| formula | space group | method | enthalpy of formation [eV atom⁻¹] |
|---|---|---|---|
| CuAsO2 | P-1 | r²SCAN+D3(BJ) | -0.86 |
| Rb2LaOsO6 | #225 | MACE-MPA-0 (machine-learned potential) | -2.05 |